DFT results

Calculations on gaseous CF3CO (name: trifluoroacetyl radical) with ωB97M-V//ωB97X-D3(BJ) yield a C 2p AO contribution to the excess-electron MO (optimized anion) of 35 %, an O 2p AO contribution to the excess-electron MO (optimized anion) of 33 %, a C 2s AO contribution to the excess-electron MO (optimized anion) of 20 %, a F 2p AO contribution to the excess-electron MO (optimized anion) of 4 %, a fraction of the relaxed anion's excess-electron orbital outside the occupied free-atom shells of 8 % and a r.m.s. radius of the attached electron's orbital in the geometry-optimised anion of 1.5 Å.
Calculations on the gas-phase DI process e⁻ + Zr(OH)2 → 2e⁻ + Zr(OH)⁺ + OH with CCSD(T)//ωB97X-D3(BJ) (remark: not checked against measurements; a ground state's spin is unsure) yield a thermochemical reaction threshold ΔE(0 K) of 11.67 eV.